{"compound": "C on Si's site with added H near the interface of nitrided SiO2 on the polar faces of 4H-SiC", "system": "nitrided SiO2/4H-SiC interface 1 (Si face, (0001)), 5.8 Å into the 4H-SiC", "method": "r2SCAN", "remark": "one site in one model; the same calculation in HSE06 missed its lab check", "thermodynamic transition level ε(+1/0) relative to the 4H-SiC valence band maximum [eV]": 1.08, "thermodynamic transition level ε(0/-1) relative to the 4H-SiC valence band maximum [eV]": 2.33}
{"compound": "carbon interstitial (C_i) in the vicinity of the Al2O3–4H-SiC(0001) interface", "system": "1.0 Å into the amorphous Al2O3 from interface 1, the Si face, (0001), of 4H-SiC against Al2O3, bonded to 1 O + 1 Si at charge +2, bonded to 1 Al + 1 H + 1 O + 1 Si at charge -2", "method": "TASK", "remark": "one site in one model; includes a wider rearrangement of the stack; the defect moves or rebonds away from this site; not converged with the cell's size; the same calculation in HSE06 missed its lab check", "thermodynamic transition level ε(-1/-2) relative to the 4H-SiC valence band maximum [eV]": 2.43}